{"compound": "reduced-density amorphous InGaZnO4 (ρ = 5.53 g cm⁻³)", "system": "Ga atom (bonded to 4 O; 3.43 Å from the defect) at an O vacancy with one H 2.7 Å away (charge -1; as H on metal; the missing O was bonded to 1 Ga and 2 Zn; the metals nearest to the vacant site are Ga at 1.4 Å, Zn at 1.8 Å, Ga at 2.9 Å, Zn at 3.4 Å and Ga at 3.7 Å)", "method": "HSE06 on r2SCAN geometries", "remark": "such values missed their lab check; a learned potential made the glass; metals trap two of the electrons, and in HSE06 such forms are almost never as stable as charge +1", "⁷¹Ga QCC (C_Q) [MHz]": -17.2}
{"compound": "surface reaction BOC(CH3)(CHC(CH3)(O))(ads) → acac(ads) + B(ads) on Mo(111)", "system": "acac: acetylacetonate", "method": "RPBE//rev-vdW-DF2", "remark": "not checked against measurements", "reaction energy at infinite separation of the adsorbed species [eV]": -0.13}
{"compound": "β-Si3N4(0001) with surface densities of 6.0 nm⁻² for OH and 6.0 nm⁻² for NH", "system": "band of the bend of NH bonded to two Si (mixed with the torsion of OH bonded to Si; the lower in wavenumber of 2 such; one mode per cell) at the reacting site before the step O-H* + SiMe3(NMe2) → O-SiMe3* + HNMe2, simulation cell of 1.5 nm²", "method": "r2SCAN+rVV10", "weight of the assigned motion in the band [%]": 73}
{"compound": "Si", "space_group": "Fd-3m", "system": "N on Si's site at the 90° Shockley partial, Burgers vector 1/6⟨112⟩, line along ⟨110⟩, glide plane (111), core structure: glide set, with the single-period reconstruction, one defect per 15.4 Å of line", "method": "r²SCAN", "remark": "this method missed its lab check; the clean core has a lower form, which was corrected for", "dislocation binding energy for a Fermi level 0.08 eV above the valence band maximum, positive if attractive [eV]": 1.28, "dislocation binding energy for a Fermi level 0.59 eV above the valence band maximum, positive if attractive [eV]": 1.52}
{"compound": "clean Co(0001)", "system": "ordered monolayer of the thiol C6H5F9S (R-SH → RS* + ½ H2, R = 1H,1H,2H,2H-perfluorohexyl), packing density 2.72 molecules/nm², 1 per supercell", "method": "BEEF-vdW on rev-vdW-DF2 geometries", "remark": "not checked against measurements; uncertain by about 0.2 μB", "ΔM_spin of the FM slab upon adsorption [μB per molecule]": -0.5}
{"compound": "clean Pt(111)", "system": "C atom (in C2H6In; bonded to 3 H and In; one of 2 alike) of the adsorbed product of the step InMe3 → InMe2* + Me*, 0.94 nm⁻² coverage", "method": "r2SCAN ΔSCF on r2SCAN+rVV10 geometries", "remark": "its lab check passed, but had no case like this; the program warned about the relaxation's electronic state; the product may have lower forms", "C 1s binding energy (referenced to the Fermi level, calibrated to one measured line) [eV]": 282.48}
{"compound": "Mn/1T-HfSe2 monolayer (single adatom)", "method": "transition-state theory on PBEsol with r2SCAN+rVV10's prefactor", "remark": "the same calculation in r2SCAN+rVV10 missed its lab check on barriers; a closer site of lower spin may have been missed", "per-path rate constant for hopping in the lowest-barrier direction at 25 °C [s⁻¹]": 0.30, "per-path rate constant for hopping in the lowest-barrier direction at 100 °C [s⁻¹]": 130, "per-path rate constant for hopping in the lowest-barrier direction at 250 °C [s⁻¹]": 130000, "per-path rate constant for hopping in the lowest-barrier direction at 400 °C [s⁻¹]": 5.9e+06}
{"compound": "Q³ α-cristobalite SiO2(101) surface (4.9 SiOH nm⁻²)", "system": "gain peak (mostly the Si-O stretch of O bonded to Hf and Si) in the infrared difference spectrum (after less before, reacting groups only, field normal to the surface, 20 cm-1 line width) of the step Hf-O-H* + Zr(NMe2)4 → Hf-O-Zr(NMe2)3* + HNMe2 (earlier: HfCl4 binds at O-H and loses Cl as HCl, then H2O replaces the grafted group's Cl with OH, releasing HCl (three times)), simulation cell of 1.6 nm²", "method": "r2SCAN+rVV10", "remark": "such values missed their lab check in r2SCAN+rVV10; the product may have lower forms", "harmonic frequency ω [cm⁻¹]": 1037}